First-principles data

Within hybrid DFT (HSE06), a complex of a substitutional Si impurity at the Al site and a substitutional Zn impurity at the Al site in AlN (charge +1, spin 1/2, about C1 symmetry, nucleus: Al with 4 N at 1.87 to 1.91 Å, 1.91 Å from the atom with the most spin) is found to have a ²⁷Al C_Q of 5.13 MHz, a nuclear quadrupole coupling asymmetry η of 0.51, a Voronoi spin population of the atom of -0.003 electrons, a local s-channel spin population (PAW-sphere projection) of -0.003 electrons, a p-projected spin magnetization within the atom's PAW sphere of -0.004 electrons and a d-orbital spin population in the atom's PAW sphere of 0.003 electrons.